{"formula": "Sr2Pd3AuSi4", "sg": "P-4m2", "xc": "r2SCAN meta-GGA", "4d-projected electron count per Pd site in the occupied bands": 9.3, "EF-referenced center of mass of the occupied Pd 4d partial DOS [eV]": -3.62, "5d-projected electron count per Au site in the occupied bands": 9.6, "EF-referenced center of mass of the occupied Au 5d partial DOS [eV]": -5.48, "3p-projected electron count per Si site in the occupied bands": 3.1, "EF-referenced center of mass of the occupied Si 3p partial DOS [eV]": -3.23}
{"formula": "BiSb11", "sg": "Cm", "xc": "HSE06 hybrid DFT", "computed energy gap including spin-orbit interaction [eV]": 0.00}
{"formula": "RuNa3O5", "sg": "P3121", "xc": "HSE06 hybrid DFT", "computed energy gap [eV]": 2.1}
{"formula": "ErSeO3F", "sg": "P21/c", "xc": "r²SCAN shifted to the HSE06 gap", "long-wavelength index of refraction": 1.85, "optical dielectric constant": 3.42, "optical constant n at 589 nm": 1.88, "long-wavelength refractive-index anisotropy": 0.154, "double refraction for 589 nm light": 0.163, "V-number": 45}
{"formula": "Al4AgCa", "sg": "Cmcm", "xc": "r2SCAN meta-GGA", "imaginary part of the interband dielectric function at 0.5 eV": 80, "imaginary part of the interband dielectric function at 0.75 eV": 62, "imaginary part of the interband dielectric function at 1 eV": 43, "imaginary part of the interband dielectric function at 1.25 eV": 35, "imaginary part of the interband dielectric function at 1.5 eV": 35, "imaginary part of the interband dielectric function at 2 eV": 34}
{"formula": "IrNi3Si2", "sg": "Pmc21", "xc": "r2SCAN meta-GGA", "imaginary part of the interband dielectric function at 3 eV": 14, "imaginary part of the interband dielectric function at 5 eV": 8.3}
{"formula": "HfNiPd", "sg": "Amm2", "xc": "r2SCAN meta-GGA", "mean imaginary dielectric constant ε₂ due to interband transitions at wavelengths of 800 to 2500 nm": 26}
{"formula": "Ir2FeHf3", "sg": "Cmmm", "xc": "r2SCAN meta-GGA", "saturation magnetisation μ_0M_s [T]": 0.17, "spin polarization ratio at the Fermi level [%]": 22}